Computed values

Within DFT (r2SCAN), IrPt2V in P4/mmm, tetragonal is found to have a formation energy from the elements of -0.5 eV/atom.

Within DFT (r2SCAN), Ta3Ru4Zn in Pmmm is found to have a formation energy from the elements of -0.4 eV/atom.

Cs2LiTlBr6 in Fm-3m was studied in r²SCAN+rVV10, where its formation energy from the elements equals -1.5 eV/atom.

BiMn2Se4 in Cmcm, orthorhombic was studied in DFT (r2SCAN), where its formation energy from the elements equals -0.6 eV/atom.

Fr2I6InYb in Fm-3m, cubic was studied in r²SCAN+rVV10, where its formation energy from the elements equals -1.4 eV/atom.

Within DFT (r2SCAN), LaO6Rh2Sr in Imm2, orthorhombic is found to have a formation energy from the elements of -2.1 eV/atom.

K3S6ScY2 in C2/m, monoclinic was studied in r²SCAN+rVV10, where its formation energy from the elements equals -2.1 eV/atom.

Within DFT (r2SCAN), HPuS in P-6m2, hexagonal is found to have a formation energy from the elements of -1.6 eV/atom.